## CaAu2Se2 (P-3m1)
r2SCAN+SOC results
atomic volume: 24.4 Å³/atom

## KCuSe (P-6m2)
DFT-HSE06 results
calculated band gap: 1.24 eV

## V3S2 (I4/mmm)
HSE06+D3(BJ) results
remark: doubtful: it relaxed to a cell whose proportions differ from the given one's by over 8%
atomic volume: 12.7 Å³/atom

## BeCd3Te3S (Cm)
DFT-PBEsol results
calculated minimum vertical band gap: 1.002 eV

## RuCuBi2O6 (R3)
PET-OMat-S (machine-learned potential) results
remark: not the ground state; without LO-TO splitting
highest Γ-point phonon frequency: 575 cm-1

## BaCa (P63/mmc), on the lattice of BaSr
r2SCAN+SOC results
density of states N(E) averaged over approximately EF ± 0.2 eV: 1.463 states/eV per atom
average Fermi velocity: 2.555 10⁵ m/s

## Zr4RhCu (Cmmm)
DFT-r2SCAN results
density of states N(E) averaged over approximately EF ± 0.2 eV: 0.540 states/eV per atom

## wurtzite silicon carbide, +4.5% shear strain between [1-100] and [0001]
PET-OMAD-S (machine-learned potential) results
ΔE vs. the undeformed cell: 10.02 meV/atom
shear stress: 6.826 GPa

## Mo3W5 (Cmmm)
DFT-HSE06 results
heat of formation: 0.00 eV atom⁻¹

## ordered Ba0.5Ca0.5Se (R-3m)
SevenNet-l3i5 (machine-learned potential) results
atomic volume: 31.7 Å³/atom

## In3Al3NP5 (P3m1), +0.5% uniaxial strain along [1-100]
r2SCAN+D4 results
ΔE vs. the undeformed cell: 0.163 meV/atom
axial stress under uniaxial loading (tensile positive): 0.539 GPa

## MgZrIrIn (F-43m), +1.5% biaxial strain in the (001) plane
DFT-PBEsol results
ΔE vs. the undeformed cell: 2.454 meV/atom
mean in-plane stress (negative in compression): 1.634 GPa

## tungsten phosphide (P63/mmc), started as NiAs type
DFT-HSE06 results
density of states N(E) averaged over approximately EF ± 0.2 eV: 0.320 states/eV per atom
average Fermi velocity: 8.111 10⁵ m/s

## ordered Zn2Sn0.5Si0.5O4 (I-4)
rigid-ion Morse (force field) results
elastic Debye temperature θD: 368.2 K

## wurtzite boron phosphide
DFT-r2SCAN results
calculated band gap: 1.19 eV
lab value: BP (adamantine, F-43m): band gap 2.0 eV (300 K)

## LuScGe2 (Amm2)
DFT-PBEsol results
heat of formation: -0.88 eV atom⁻¹

## tetragonal rutile tin dioxide, at 10 GPa
DFT-PBEsol results
remark: doubtful
calculated minimum vertical band gap: 1.380 eV
lab value: SnO2 (P42/mnm): band gap 3.6 eV (n-type)

## CuAgCl2 (P-4m2)
PET-MAD-S 1.6 (machine-learned potential) results
min. optical phonon freq. at Γ (imag. as negative): 21.71 cm-1

## Pb2SnSeTe2 (C2)
r2SCAN+rVV10 results
atomic volume: 31.7 Å³/atom

## ordered Mg0.5Zn0.5S0.75Se0.25 (P3m1)
PBEsol+D3 results
atomic volume: 21.2 Å³/atom

## In2GaSb3 (Imm2)
DFT-PBEsol results
min. optical phonon freq. at Γ (imag. as negative): 39.35 cm-1
κl,avg (300 K): 10.52 W/m-K
κl,avg (300 K, no isotope scattering): 10.58 W/m-K

## LaAlGa2 (P-3m1)
DFT (LDA) results
heat of formation: -0.47 eV atom⁻¹

## HfTeSe (C2/m), at 4 GPa
rVV10 results
calculated band gap: 0.00 eV

## alpha-gallium oxide, +2% biaxial strain in the (10-10) plane
PET-OMAD-S (machine-learned potential) results
κl,avg (300 K): 10.01 W/m-K
κL (⊥ c, 300 K): 9.132 W/m-K
c-axis lattice thermal conductivity at 300 K: 11.76 W/m-K
κl,avg (300 K, no isotope scattering): 10.07 W/m-K
lab value: unstrained Ga2O3 (β, C2/m): thermal conductivity 21 W/(m K)

## Sc2ZnHfO6 (R3)
DFT-r2SCAN results
remark: without LO-TO splitting
highest Γ-point phonon frequency: 678 cm-1

## WTi4C5 (P-6m2)
mBEEF results
density of states N(E) averaged over approximately EF ± 0.2 eV: 0.391 states/eV per atom

## BeCN2 (I-4m2), at 2.5 GPa
DFT-HSE06 results
relative volume variation: -2.095 %

## HgZn5S3Te3 (P3m1)
DFT-PBEsol results
elastic modulus C44: 17.73 GPa
VRH Poisson's ratio: 0.327
vL (polycrystal): 3.874 km s⁻¹
speed of sound (shear waves, polycrystal): 1.965 km s⁻¹
elastic Debye temperature θD: 226.1 K

## W4Ti2C3Si3 (P3m1)
DFT-PBEsol results
min. optical phonon freq. at Γ (imag. as negative): 51.16 cm-1
ρph(300 K) in the ab plane: 48.39 uOhm cm
phonon contribution to the c-axis resistivity at 300 K: 1054 uOhm cm
electron-phonon interaction constant lambda: 0.522
electron mean free path at 300 K: 3.105 nm

## MgBe2Te3 (Cc)
RS-DDH results
calculated band gap: 2.94 eV

## Cs2KInCl6 (Fm-3m)
DFT-HSE06 results
density: 3.094 g/cc
avg. NN distance rNN: 2.852 angstrom
lattice parameter a: 11.07 angstrom
⟨dNN⟩ (In site, 6-fold coordination): 2.523 angstrom

## LiRhSe2 (R-3m)
rSCAN results
atomic volume: 18.3 Å³/atom